Q: What does r2SCAN give for a complex of N at an interstitial site and Zr on the Hf site in monoclinic hafnia in P21/c, no. 14 (charge +2, C1 symmetry, local vibrational mode: the highest of 2)?
A: The share of the mode's kinetic energy (on the defect's N) is 0.63, the share of the mode's kinetic energy (on an O 1.36 Å from the defect's N) is 0.23 and the share of the mode's kinetic energy (on an O 1.38 Å from the defect's N) is 0.14.

Task: estimate the ωB97M-V/SMD//B3LYP-D4 result for the aqueous cleavage of the Sn-O bond of Sn(OH)3-OGa(OH)2(H2O) (a cluster model of an oxide of In, Ga, Zn or Sn, such as IGZO or ITO) by H3PO4 (3 further explicit waters, etchant at 1 mol/L, a second alternative to the lowest path found, a path on which the metal first binds the new group) (remark: this method missed its lab check; the metal has fewer neighbors than in many solids, so may react far more easily than its film; the metal may hold too few waters; ωB97M-V's barriers on metals are below measured ones; forms with a further bridge, which can be much lower, were left out).
Answer: Gibbs energy barrier at 25 °C (largest rise from the reactants or any minimum reached first) 60.9 kJ/mol

Q: What does HSE06 give for a N-site vacancy in β-silicon nitride in P63/m, no. 176 (charge +2, spin 1/2, on the N site with 3 Si at a mean 1.73 Å, about Cs symmetry, nucleus: Si with 4 N at 1.72 to 1.76 Å, 2.96 Å from the atom with the most spin, mean of 4 alike) (remark: this charge is never the stable one)?
A: The net spin on the atom (in its Voronoi cell) is 0.002 electrons, the net s spin on the atom (in its PAW sphere) is 0.001 electrons, the net p spin on the atom (in its PAW sphere) is 0.001 electrons and the net d spin on the atom (in its PAW sphere) is 0.001 electrons.

Q: What does transition-state theory on rev-vdW-DF2//r2SCAN+rVV10 (no better than guessing on published processes) give for the initial uptake of SiH3Cl with no inhibitor on bare Si(100), with buckled dimers (p(2×2)) versus methylated amorphous SiO2 (a model of SiOCH), with 2.8 Si-CH3 and 1.4 OH per nm² (precursor gas at 10 Pa) (remark: this method missed its lab check on sticking probabilities; first steps on ideal surfaces, not a film's selectivity; one patch of a glass that a learned potential made; the limits are for a further step that takes 1 s or no time; the slab may have a lower form; this approach missed its lab check on selectivity)?
A: The lower limit of log10 of the uptake rate on bare Si over that on SiOCH (600 °C) is 4.4 and the upper limit of log10 of the uptake rate on bare Si over that on SiOCH (600 °C) is 5.5.

Task: estimate the scalar-relativistic Hartree-Fock result for the beryllium–oxygen neutral-atom pair in isolation (spin-polarized (unrestricted), lowest state found) (remark: unlike r2SCAN's).
Answer: net number of unpaired spins (0.15 Å apart) 2, net number of unpaired spins (0.6 Å apart) 2, net number of unpaired spins (0.7 Å apart) 2 and net number of unpaired spins (0.8 Å apart) 2

Q: What does binary-encounter-Bethe (BEB) theory on Hartree-Fock orbitals with an ωB97M-V threshold give for gaseous RhCp(CO)(NCMe) (name: (acetonitrile)(carbonyl)(cyclopentadienyl)rhodium) (remark: not checked against measurements; Hartree-Fock's electronic state may differ from DFT's)?
A: The total electron-impact ionization cross section at 50 eV is 24.1 Å², the total electron-impact ionization cross section at 70 eV is 25.7 Å², the total electron-impact ionization cross section at 100 eV is 25.3 Å², the total electron-impact ionization cross section at 200 eV is 20.6 Å², the total electron-impact ionization cross section at 500 eV is 12.3 Å² and the total electron-impact ionization cross section at 1000 eV is 7.53 Å².

Task: estimate the PBEsol result for a single Mo adatom on Ta(110) with W in a quarter of its top layer (remark: not checked against measurements; the added element's arrangement is assumed).
Answer: hopping diffusion barrier in the easiest direction 1.197 eV

Q: What does r2SCAN+rVV10 give for the reaction [C4H9S]* + MoO2Cl2 → Cl* + [C4H9S]MoO2Cl at a full inhibitor layer of butanethiol (bound by BuSH + OH* → C4H9S* + H2O; 4.1 per nm²), less one molecule per cell, on amorphous WO3 surface bearing 4.1 OH groups per square nanometer, a model of the native oxide on W metal (supercell area of 1.46 nm²) (remark: not checked against measurements; from a constrained structure, not a true saddle; one patch of a glass that a learned potential made)?
A: The transition-state energy (relative to the separated reactants) is 0.14 eV and the activation barrier (from the adsorbed state) is 1.03 eV.

Task: estimate the DD-PBE0 on r2SCAN geometries result for interstitial Rh in amorphous HfSiO4 (lowest-energy site per supercell, averaged over supercells) (remark: not checked against measurements; a learned potential made the glass).
Answer: transition level above valence band (+3/+2) 2.11 eV, transition level above valence band (+2/+1) 3.44 eV, transition level above valence band (+1/0) 4.69 eV and transition level above valence band (0/-1) 4.97 eV

Q: What does rev-vdW-DF2//r2SCAN+rVV10 give for H2O adsorbed on a full inhibitor layer of hexamethyldisilazane (bound by SiMe3(NHSiMe3) → Si2C6H18N* + ½ H2; 2.0 per nm²) on bare (110) face of tungsten (supercell area of 1.48 nm²) (remark: r2SCAN+rVV10 missed its lab check on layers' densities and losses; includes a rearrangement of the surface; some of the layer's molecules broke further as it was packed)?
A: The molecular adsorption energy (negative if bound) is -0.57 eV.

Task: estimate the harmonic transition-state theory on rev-vdW-DF2 result for the reaction Sc(acac)3* → Sc(acac)2* + acac* on Sc/Si-terminated ScSi(010) (axes c < a < b) (acac: acetylacetonate) (remark: this method missed its lab check on barriers; the program warned about an electronic state).
Answer: log10 of the forward rate constant in s⁻¹ (200 °C) 4.7, log10 of the forward rate constant in s⁻¹ (300 °C) 6.4, log10 of the forward rate constant in s⁻¹ (400 °C) 7.5, log10 of the backward rate constant in s⁻¹ (300 °C, per site at unit coverages) -0.6 and log10 of the reaction probability per collision from the gas (300 °C) 0.0

Q: What does transition-state theory on optB88-vdW//r2SCAN+rVV10 give for the reaction Hf(NMe2)4 → C8H23HfN4* + H* (by C-H scission; Hf(NMe2)4 = tetrakis(dimethylamido)hafnium) at a full inhibitor layer of butyl(dimethylamino)dimethylsilane (bound by SiMe2(nBu)(NMe2) → SiC8H20N* + ½ H2; 1.3 per nm²) on bare Cu(111) (1.48 nm² cell, gas at 10 Pa) (remark: not checked against measurements; with estimated vibrations)?
A: The Arrhenius activation energy of the reaction from the adsorbed state (250 °C) is 1.39 eV, the log10 of the rate constant of the reaction from the adsorbed state in s⁻¹ (250 °C) is -3.5, the log10 of the reverse rate constant in s⁻¹ (250 °C) is 10.1 and the log10 of the reaction probability per collision (250 °C) is -13.2.

Q: What does r2SCAN ΔSCF on r2SCAN+rVV10 geometries give for a surface Ga atom (bonded to 3 N, and to C of the adsorbate; 0.2 Å above the adsorbate-free surface's top heavy atom) beside reacted SiMe3Cl (split into C2H6ClSi (on Ga and N) and CH3 (on Ga)) on pristine GaN(10-10) (surface coverage 1.01 nm⁻²) (remark: its lab check passed, but had no case like this; other products may be lower)?
A: The core-level Ga 2p3/2 binding-energy shift (relative to the substrate's own line) is 0.39 eV, the initial-state part of the Ga 2p3/2 shift (relative to the substrate's own line) is 0.25 eV and the final-state (screening) part of the Ga 2p3/2 shift (relative to the substrate's own line) is 0.14 eV.

Q: What does scalar-relativistic r2SCAN give for an isolated pair of neutral Br and Sn atoms (lowest electronic state found, head-on collision, by centre-of-mass energy) (remark: not checked against measurements)?
A: The distance of closest approach (at 1000 eV) is 0.672 Å and the distance of closest approach (at 3000 eV) is 0.474 Å.

Q: What does PBEsol give for the band of the bend of OH bonded to two Al (the 3rd highest in wavenumber of 4 such; 2 modes per cell) at the reacting site after the step O-H* + MoOCl4 → O-MoOCl3* + HCl on hydroxylated α-Al2O3(0001) surface with 15.3 bridging OH groups per nm² (simulation cell of 1.4 nm²) (remark: not checked against measurements; the product may have lower forms; less sure, as it couples to atoms that were held; rough, from few k-points)?
A: The infrared intensity (per cell, summed over both in-plane directions) is 490 km/mol.

Q: What does r2SCAN give for the (111) cubic niobium monocarbide surface in Fm-3m, no. 225 (relaxed 1×1 slab with C and Nb terminations, thickness 15.5 Å, interlayer spacing at the cut 1.29 Å, outermost C of the C-terminated surface)?
A: The outward displacement from the bulk site is -0.20 Å, the lateral displacement from the bulk site is 0.00 Å, the Bader charge is -1.18 e and the shortest C-Nb distance is 2.066 Å.

Task: estimate the HSE06-D3(BJ)//r2SCAN+rVV10 result for the reaction GaCH3(g) → GaCH3* (adsorption of a growth species) on H-covered AlN(0001) surface with (2×2) periodicity and N adatoms (surface supercell of 1.00 nm²) (remark: not checked against measurements; includes a rearrangement of the surface; other bonds change too).
Answer: adsorption energy (negative if bound) -2.09 eV

Q: What does rev-vdW-DF2//r2SCAN+rVV10 give for dichlorobis(cyclopentadienyl)hafnium adsorbed on a full inhibitor layer of aniline (bound by aniline → C6H6N* + ½ H2; 1.9 per nm²) on bare Ru(0001) (1.57 nm² cell) (remark: not checked against measurements)?
A: The molecular adsorption energy (negative if bound) is -0.82 eV.

Task: estimate the rev-vdW-DF2 on r2SCAN+rVV10 geometries result for one Ar atom in amorphous SiCN:H dielectric whose H atomic fraction is 21% (represented by Si46N32C26H28) (energetically preferred site in one glass model, centered 2.54 Å from the nearest atom of the unperturbed network, closest approach Ar–H at 2.57 Å) (remark: not checked against measurements; the glass is a bond-switching model).
Answer: solution energy (from the free gas, negative if bound) -0.28 eV

Task: estimate the RPBE//rev-vdW-DF2 result for CH3N(CH2)CH2CH2N(CH3)CH3 on Al/Co-terminated CoAl(110) (remark: the same calculation in rev-vdW-DF2 missed its lab check).
Answer: formation energy (against CH4(g), NH3(g) and H2(g)) 7.82 eV

Task: estimate the r2SCAN+rVV10 result for the reaction Si-O + HF → Si-F + H-O of one molecule with one Si-O bond in porous OSG (SiCOH) with CH3/Si = 2/3 (Si27C18O45H54 cell) (on average for 3 bonds taken as representative) (remark: barely checked against measurements; the glass is a bond-switching model; probably about 0.2 eV too low, to judge by coupled cluster on molecules).
Answer: transition-state energy (relative to the free gas and the empty glass) 0.89 eV and activation barrier (from the molecule's lowest state beside the bond) 1.35 eV

Q: What does binary-encounter-Bethe (BEB) theory on Hartree-Fock orbitals with an ωB97M-V threshold give for gaseous SiH2ClI (name: chloroiodosilane) (remark: not checked against measurements)?
A: The peak total electron-impact ionization cross section is 12.0 Å² and the electron energy at the peak of the ionization cross section is 60 eV.

Task: estimate the RPBE + transition-state theory with r2SCAN vibrations result for interstitial Ti in Al2Ti in Cmmm (with the a axis shorter than b) (remark: the same calculation in r2SCAN missed its lab check on diffusion in compounds; a lower path may exist; may not be converged with the cell's size).
Answer: log10 of the defect's own diffusion coefficient in cm²/s at 300 °C (along c) -12.8

Task: estimate the HSE06 result for rutile-type tantalum dioxide (r2SCAN-relaxed structure) (remark: the lattice has imaginary phonons at 295 K in one or more functionals).
Answer: mean Fermi velocity 7.77 ×10⁵ m/s

Task: estimate the scalar-relativistic MP2 result for an isolated pair of neutral Cu and Nb atoms (lowest electronic state found, classical scattering by the repulsive part of the potential, by centre-of-mass energy) (remark: not checked against measurements; less sure, as one determinant describes the pair poorly).
Answer: momentum-transfer cross section (at 100 eV) 3.84 Å², momentum-transfer cross section (at 300 eV) 2.43 Å², momentum-transfer cross section (at 1000 eV) 1.38 Å² and momentum-transfer cross section (at 3000 eV) 0.743 Å²

Q: What does r2SCAN give for an O atom (neighbours Zn at 1.81 Å (which has 3 O), Ga at 1.84 Å (4 O), In at 2.07 Å (4 O); 2.31 Å from the defect) at an O vacancy (charge +2; the missing O was bonded to 2 In and 2 Zn; nearest metals In at 2.4 Å, Zn at 2.4 Å, Zn at 2.5 Å, In at 2.7 Å and Ga at 3.4 Å) in amorphous InGaZnO4 of low density (5.24 g/cm³) (remark: not checked against measurements; a learned potential made the glass; without the cell's charged background, about 0.2 eV higher per unit of positive charge; with the core hole its sign may differ)?
A: The initial-state O 1s binding-energy shift (relative to its element's mean in the defect-free film) is 0.75 eV and the initial-state O 1s binding-energy shift (relative to the same atom without the defect) is 0.88 eV.

Task: estimate the optB88-vdW//rev-vdW-DF2 result for the reaction Cu(dmap)2* → Cu(CH3N(CH3)CH2C(CH3)O)(dmap)* + H* on Al-terminated θ-CuAl2(001) precovered with 1.1 dmap per nm² (1.83 nm² cell, dmap: 1-dimethylamino-2-propoxide) (remark: the same calculation in rev-vdW-DF2 missed its lab check on clean surfaces' barriers; the surface itself rearranges).
Answer: activation barrier from the adsorbed reactant 1.50 eV and energy of the transition state relative to the gas-phase reactant -3.17 eV

Task: estimate the LDA result for La,Y-codoped polar orthorhombic (Pca2_1) HfO2 with La on 6.25% and Y on 6.25% of the cation sites and compensating vacancies on 3.12% of the O sites (fully relaxed, one Hf28La2Y2O62 special quasirandom structure (SQS), single-domain, x_1 along the long axis and x_3 along P, with P referenced to fluorite) (remark: not checked against measurements).
Answer: piezoelectric constant e33 -0.92 C/m², piezoelectric constant e31 0.45 C/m², piezoelectric constant e32 -1.01 C/m², piezoelectric constant e15 0.15 C/m² and piezoelectric constant e24 1.00 C/m²

Task: estimate the PBE0-D3(BJ)//ωB97X-D3(BJ) result for the electron-impact fragmentation of GeH2Br gas into the cation GeHBr⁺ and the atomic anion H⁻ (remark: not checked against measurements).
Answer: thermochemical threshold energy at 0 K 10.44 eV

Q: What does r2SCAN give for an O vacancy near the interface of SiO2 on a Si0.75Ge0.25(001) layer strained to the Si lattice (in a-SiO2, 2.1 Å from interface 2, site bonded to 2 Si, EF at the Si0.75Ge0.25 VBM, referenced to molecular O2) (remark: one site in one model; not checked against measurements)?
A: The formation energy (charge +2) is 9.57 eV, the formation energy (charge +1) is 8.60 eV and the formation energy (charge 0) is 6.10 eV.

Q: What does TASK give for an O vacancy near the interface of Hf0.5Zr0.5O2/SiO2 on Si(001) (0.8 Å into the amorphous SiO2 from interface 3, the second interface of SiO2 with Hf0.5Zr0.5O2, at a site bonded to 1 Hf + 1 Si + 1 Zr) (remark: one site in one model; one charge is only metastable; the defect moves or rebonds away from this site; not converged with the cell's size; the same calculation in HSE06 missed its lab check)?
A: The transition level above valence band of Si (+2/0) is -0.35 eV and the transition level above valence band of Si (+1/0) is -0.94 eV.

Q: What does r2SCAN on r2SCAN+rVV10 geometries give for one Ne atom in Si28B24N54C8H10 model of amorphous SiBCN with 8 at.% hydrogen (at the diffusion bottleneck of one supercell, ring containing 6 Si, 3 B, 2 C and 7 N, centred 1.53 Å from the nearest atom of the undistorted network, closest approach Ne···H 1.89 Å) (remark: not checked against measurements; the glass is a bond-switching model)?
A: The barrier to permeation (highest point of the easiest path through the glass, relative to the free gas) is 0.51 eV and the barrier to diffusion (highest point of the easiest path through the glass, relative to the lowest site) is 0.57 eV.